Computed values

* amorphous phase of In-Ga-Zn-O with 1:2:1 cation stoichiometry, O atom (bonded to 1 In and 2 Ga; 3.82 Å from the defect) at an O vacancy holding one H (charge -1; as H on metal; the missing O was bonded to 1 In, 1 Ga and 1 Zn; nearest metals Zn at 1.7 Å, Ga at 1.9 Å, In at 2.6 Å, Ga at 3.0 Å and Ga at 3.4 Å): r2SCAN (remark: such values missed their lab check; a learned potential made the glass; it may ionize in a larger cell; metals trap two of the electrons, and in HSE06 such forms are almost never as stable as charge +1) ¹⁷O quadrupolar coupling constant C_Q 5.73 MHz, electric field gradient asymmetry parameter 0.21
* Si DB backed by three O atoms near the Si(110)/SiO2 interface, 4.3 Å into the amorphous SiO2 from interface 2, total charge 0, reaction: Si-H + HCl → Si-Cl + H2: HISS (remark: one path at one site in one model; the reactants have a lower arrangement; not checked against measurements) Ea (forward) 1.20 eV, EFS − EIS -1.50 eV
* monoclinic zirconia [P2_1/c], Tc dopant on a Zr site, charge +1, spin 1, about C1 symmetry, nucleus: O with 1 Tc at 2.05 Å and 3 Zr at 2.18 to 2.31 Å, 2.05 Å from the atom with the most spin: r²SCAN on HSE06 geometries (remark: in a test radical the isotropic part was over 25% off the all-electron value) isotropic ¹⁷O hyperfine constant A_iso -3.98 MHz, uniaxial hyperfine constant b of the oxygen-17 nucleus (A∥ = a + 2b) -3.34 MHz
* the reaction H2O* → OH* + H* on Ir(211) precovered with 1.6 hfac per nm², 1.82 nm² cell, hfac: hexafluoroacetylacetonate: r²SCAN+rVV10//rev-vdW-DF2 (remark: the same calculation in rev-vdW-DF2 missed its lab check on clean surfaces' barriers; the clean surface's cell may differ in width) difference in gas-referenced transition-state energy between the covered and clean surfaces (covered − clean) -0.08 eV
* (11-22)/[1-100] symmetric tilt GB in hcp Ru, pulled along its normal at 0 K with the lateral lattice held, 44-site bicrystal 4.7 Å across at its narrowest with boundaries 13 Å apart, 450 eV cutoff, strain counted from the clean bicrystal's length, tension positive: RPBE (remark: a rearranged structure's, as it has already given way in part) σnn(ε = 15%) 32.7 GPa, σnn(ε = 18%) 33.4 GPa, σnn(ε = 18.75%) 33.5 GPa
* the reaction SiH3Cl* → SiH2Cl* + H* on Si-terminated IrSi(011) (axes b < a < c) precovered with 4.4 PF3 per nm², 1.57 nm² cell: harmonic transition-state theory on RPBE//rev-vdW-DF2 (remark: any barrier to entering the layer is left out) log10 of the reactive uptake coefficient at 300 °C, excluding site blocking by the layer -13.0
* hydrogen transfer to the surface (Si3H8* → SiH3SiHSiH3* + H*) on tetragonal WSi2(112) with Si termination and an initial Si adatom density of 9.6 nm⁻², 1.24 nm² cell: RPBE//rev-vdW-DF2 apparent activation energy relative to the gas-phase reactant 0.94 eV
* titanium monosilicide (TiSi) [Pnma], He hopping between interstitial positions, at the highest saddle for diffusion in three dimensions, He next to 1 Ti and 1 Si: r2SCAN Bader charge on He -0.17 e, He Bader volume 4.0 Å^3
* amorphous phase of In-Ga-Zn-O with 1:1:2 cation stoichiometry, O atom (bonded to 1 Ga and 2 Zn; to 2 Ga and 1 Zn without the defect; 3.38 Å from the defect) at interstitial H (charge -1; as H on metal; nearest metals Ga at 1.6 Å, In at 2.2 Å, Zn at 2.6 Å, Zn at 2.7 Å and Ga at 3.6 Å): HSE06 on r²SCAN geometries (remark: such values missed their lab check; a learned potential made the glass; usually not the lowest form at this charge; includes a lasting rearrangement of the glass) ¹⁷O quadrupolar coupling constant C_Q 5.18 MHz
* monoclinic HfO2 [P21/c], Sr on Hf's site next to Ta on Hf's site, in its lowest form at each charge: HSE06 (remark: not checked against measurements) ΔEf (q = -1, EF = E_VBM) at a hydrostatic volume change ΔV/V0 = -1.5% 188 meV, ΔEf (q = -1, EF = E_VBM) at a hydrostatic volume change ΔV/V0 = +1.5% -190 meV, formation energy at -2% (001) biaxial strain relative to the unstrained crystal, charge state -1, Fermi level at the valence band maximum 429 meV, formation energy at +2% (001) biaxial strain relative to the unstrained crystal, charge state -1, Fermi level at the valence band maximum -432 meV, ΔEf (q = -1, EF = E_VBM) at -1% strain under uniaxial stress along [100] 101 meV, ΔEf (q = -1, EF = E_VBM) at +1% strain under uniaxial stress along [100] -108 meV
* a single Cu adatom at a B step (with a triangular microfacet), with Ru in every second site of its edge, of Cu(111): transition-state theory on RPBE with PBEsol's prefactor (remark: the same calculation in r2SCAN+rVV10 missed its lab check on barriers; the added element's arrangement is assumed; only a scale, as the barrier is under 3 kT) Γ_hop per path on the terrace at 25 °C 1.7e+11 s⁻¹, Γ_hop per path on the terrace at 100 °C 2.8e+11 s⁻¹, Γ_hop per path on the terrace at 250 °C 4.8e+11 s⁻¹, Γ_hop per path on the terrace at 400 °C 6.5e+11 s⁻¹
* Ti2AlC [P6_3/mmc], Sn interstitial: optB86b-vdW on r²SCAN geometries (remark: not checked against measurements; it pushes an atom of Al off its site) dissolution energy of Sn, referenced to bulk Sn 0.25 eV
* gaseous AsCl2(OiPr)⁻, doublet, anion of: dichloro(isopropoxy)arsine: ωB97X-D3(BJ) net Hirshfeld charge on the As atom 0.20 e, minimum Hirshfeld charge on a single Cl atom -0.47 e, most positive stockholder (Hirshfeld) charge of any Cl atom -0.45 e, isopropoxide ligand charge (Hirshfeld) -0.28 e, unpaired spin population on arsenic from Hirshfeld analysis 0.79, integrated spin density on each Cl atom (Hirshfeld partitioning) 0.06
* Si(110) surface with each topmost Si atom bonded to one H atom, etch step (*Si)(*SiH)SiCl2 + HCl(g) → (*Si)SiCl3 + *SiH2 (HCl breaking the Si-Si chain bond; once the site has reacted with 1 HCl), 1.25 nm² cell: rev-vdW-DF2//r²SCAN+rVV10 (remark: r2SCAN+rVV10 missed its lab check on barriers) Ea (from the adsorbed state) 1.55 eV
* HfZrO4 [Pc], Ga on Hf's site next to Y on Hf's site, polar orthorhombic phase, Hf and Zr in alternate (001) planes, charge -1, spin 1/2, about C1 symmetry, nucleus: O with 1 Zr at 2.06 Å, 1 Hf at 2.10 Å and 1 Y at 2.15 Å, 2.92 Å from the atom with the most spin: HSE06 (remark: a lower, rearranged state exists) isotropic ¹⁷O hyperfine constant A_iso -3.96 MHz, uniaxial hyperfine constant b of the oxygen-17 nucleus (A∥ = a + 2b) -3.70 MHz, ¹⁷O quadrupolar coupling constant CQ 1.42 MHz, asymmetry parameter η 0.87, atomic spin population (Voronoi partitioning) 0.020 electrons, integrated s spin density inside the atomic PAW sphere 0.001 electrons
* amorphous In-Zn oxide (In:Zn = 1:2), Zn atom (bonded to 4 O; 2.64 Å from the defect) at interstitial H (charge +1; as a hydroxyl; nearest metals Zn at 2.4 Å, Zn at 2.4 Å, Zn at 2.5 Å, Zn at 2.6 Å and In at 2.8 Å): r2SCAN (remark: not checked against measurements; a learned potential made the glass; without the cell's charged background, about 0.2 eV higher per unit of positive charge; with the core hole its sign may differ) Zn 1s BE shift (initial state only) vs. mean Zn BE of the defect-free film 0.00 eV, defect-induced initial-state shift in the Zn 1s binding energy of the same atom 0.09 eV
* bare tetragonal SrTiO3(001), TiO2-ended, ordered monolayer of the amine C6H7N (R-NH2 → RNH2*, R = phenyl), 2.2 molecules per nm², 2 per cell: rev-vdW-DF2 (remark: this kind of calculation missed its lab check; such tilts were far too large) average chain tilt angle with respect to the surface normal 72.5 degrees
* amorphous In-Ga-Zn oxide (In:Ga:Zn = 5:1:6), O atom (bonded to 1 In and 3 Zn; 2.90 Å from the defect) at an O vacancy with one H 2.7 Å away (charge -1; as H on metal; the missing O was bonded to 1 In and 3 Zn; the metals nearest to the vacant site are Zn at 1.6 Å, Zn at 1.8 Å, In at 2.0 Å, Zn at 2.2 Å and Zn at 3.1 Å): r2SCAN (remark: not checked against measurements; a learned potential made the glass; it may ionize in a larger cell; metals trap two of the electrons, and in HSE06 such forms are almost never as stable as charge +1; without the cell's charged background, about 0.2 eV higher per unit of positive charge; with the core hole its sign may differ) O 1s BE shift (initial state only) vs. mean O BE of the defect-free film -0.48 eV, defect-induced initial-state shift in the O 1s binding energy of the same atom 0.19 eV
* amorphous phase of In-Ga-Zn-O with 2:1:3 cation stoichiometry, Ga atom (bonded to 5 O; to 4 O without the defect; 3.85 Å from the defect) at interstitial H (charge -1; as H on metal; nearest metals Zn at 1.7 Å, Zn at 1.9 Å, Zn at 2.5 Å, Zn at 2.8 Å and Zn at 3.1 Å): HSE06 on r²SCAN geometries (remark: such values missed their lab check; a learned potential made the glass; usually not the lowest form at this charge; includes a lasting rearrangement of the glass) gallium-71 quadrupolar coupling C_Q -7.9 MHz
* gas-phase ion-pair formation e⁻ + BMe2(SiMe3) → BMe2⁺ + SiMe3⁻ + e⁻: B2GP-PLYP-D3(BJ)//ωB97X-D3(BJ) (remark: not checked against measurements) thermochemical reaction threshold ΔE(0 K) 8.78 eV
* SiH2I2* ⟶ SiH2I* + I* on a 3.4 nm⁻² EtCp-precovered, Si-terminated CoSi2(111) surface, 1.49 nm² cell: rev-vdW-DF2 (remark: this method missed its lab check on clean surfaces' barriers; the layer rearranges into a higher form than its reference, and a lower one may exist; the layer has a lower arrangement that the search missed; a lower path may have been missed; no saddle, and the path may rise further) proposed-path peak energy vs. separately adsorbed products 2.96 eV
* 4-atom tin nucleus on the clean GaAs(110) surface, lowest form found, unreacted with the surface: rev-vdW-DF2 (remark: the same calculation in r2SCAN+rVV10 missed its lab check; the program warned about an electronic state; the flat form isn't level) mean adsorption energy per atom relative to free atoms (positive = exothermic) 3.00 eV
* molybdenum (Mo) [Im-3m], periodically ordered alloy containing 1 Sn_Mo per 16 Mo lattice sites, neutral Mo15Sn cell of symmetry Pm-3m, in tension along [100], other stresses relaxed: r2SCAN transverse strain along [010] at 15% tensile strain -4.6 %, transverse strain along [010] at 17.5% tensile strain -5.5 %
* polar Pca2₁ phase of HfO2 with 6.25 cat.% Gd and compensating vacancies on 1.56% of O sites, (111) film at -3% biaxial strain, one quasi-random Hf30Gd2O63 cell, uniform polarization reversal with the polar and spacer layers swapping roles: LDA (remark: not checked against measurements) ferroelectric switching barrier 45.9 meV per formula unit, reaction energy of polarization switching, E_final − E_initial, without dopant rearrangement 21.3 meV per formula unit, Psp (half the switching charge along c) 56.8 μC/cm2
* amorphous In-Zn-O with In:Zn = 1:1, Zn atom (bonded to 4 O and 1 H; to 4 O without the defect; 2.09 Å from the defect) at an O vacancy with one H 2.3 Å away (charge -1; as H on metal; the missing O was bonded to 1 In and 3 Zn; the metals nearest to the vacant site are In at 1.5 Å, Zn at 1.7 Å, Zn at 1.9 Å, Zn at 2.4 Å and Zn at 3.4 Å): r2SCAN (remark: not checked against measurements; a learned potential made the glass; it may ionize in a larger cell; metals trap two of the electrons, and in HSE06 such forms are almost never as stable as charge +1; without the cell's charged background, about 0.2 eV higher per unit of positive charge; with the core hole its sign may differ) Zn 1s BE shift (initial state only) vs. mean Zn BE of the defect-free film 0.36 eV, defect-induced initial-state shift in the Zn 1s binding energy of the same atom 0.27 eV
* amorphous In-Zn-O with In:Zn = 1:3, O atom (bonded to 1 In and 3 Zn; 3.80 Å from the defect) at an O vacancy holding one H (charge +1; as H on metal; the missing O was bonded to 3 In and 1 Zn; nearest metals In at 2.0 Å, In at 2.3 Å, Zn at 2.6 Å, In at 2.7 Å and In at 3.6 Å): HSE06 on r²SCAN geometries (remark: such values missed their lab check; a learned potential made the glass) ¹⁷O quadrupolar coupling constant C_Q 3.73 MHz
* the reaction SiHCl3* → SiHCl2* + Cl* on Si-terminated tetragonal MoSi2(112) precovered with 19.4 Mo per nm², 1.24 nm² cell: r²SCAN+rVV10//rev-vdW-DF2 (remark: the same calculation in rev-vdW-DF2 missed its lab check on clean surfaces' barriers; an adsorbed state may be short-lived; it may split as it lands; no saddle was found on the path; further bonds break past the saddle) barrier along the proposed path, relative to the adsorbed reactant 0.22 eV
* interstitial H near the interface of SiO2 on 4H-SiC(11-20), 1.5 Å into the 4H-SiC from interface 1, bonded to 1 C + 1 Si at charge +1, bonded to 2 Si at charge -1: HISS (remark: one site in one model; shallow levels aren't counted) equilibrium charge state for EF = E_VBM of 4H-SiC 1 e, defect charge state with the Fermi level at the conduction band edge of 4H-SiC -1 e
* amorphous In-Ga-Zn oxide (In:Ga:Zn = 3:2:1), In atom (bonded to 5 O; 2.78 Å from the defect) at interstitial H (charge -1; as H on metal; nearest metals Ga at 1.6 Å, In at 2.3 Å, Zn at 2.7 Å, In at 2.8 Å and In at 3.3 Å): LAK on r²SCAN geometries (remark: such values missed their lab check, which had only other elements; a learned potential made the glass; usually not the lowest form at this charge) nuclear quadrupole interaction constant C_Q(¹¹⁵In) 185 MHz
* ZrO2/SiO2 on Si(001), O atom (bonded to 2 Si at 1.65 to 1.66 Å with an angle of 144°; 6.9 Å from the defect's centre; 0.1 Å into the Si from the Si/SiO2 interface at the channel's upper face) at interstitial H (charge -1; 2.7 Å into the amorphous SiO2 from the SiO2/ZrO2 interface nearest the channel's upper face) in a stack: PBEsol ΔSCF on HSE06 geometries (remark: atoms' shifts narrowly missed their lab check; one small model of the interface; includes this model's interface dipole) O 1s core-electron binding energy (CEBE) minus its mean inside the amorphous SiO2 on the channel's top face without the defect -0.99 eV, initial-state part of the O 1s shift relative to the mean line inside the amorphous SiO2 on the channel's upper face without the defect 0.05 eV, final-state ΔEB of O 1s relative to the mean line in amorphous SiO2 on the channel's upper surface without the defect -1.04 eV
* gaseous Y(NCO)3, name: tris(isocyanato)yttrium: G0W0@ωB97X-D3(BJ)//ωB97X-D3(BJ) (remark: not checked against measurements) vertical ionization energy from occupied level 7 (counted from the HOMO, degenerate levels as one) 28.2 eV, vertical ionization energy from occupied level 8 (counted from the HOMO, degenerate levels as one) 33.7 eV, vertical ionization energy from occupied level 9 (counted from the HOMO, degenerate levels as one) 34.1 eV
* the reaction Rh(MeCp)(chd)(g) + 33/4 CH3OH(g) → Rh(s) + 33/4 CO(g) + 12 CH4(g), chd: 1,3-cyclohexadiene: RPBE//rev-vdW-DF2 (remark: this method missed its lab check, putting depositions too far uphill) reaction energy (electronic) -2.79 eV, ΔG_rxn (200 °C, each gas at 1 bar) -11.35 eV, ΔG_rxn (300 °C, each gas at 1 bar) -12.88 eV, ΔG_rxn (400 °C, each gas at 1 bar) -14.39 eV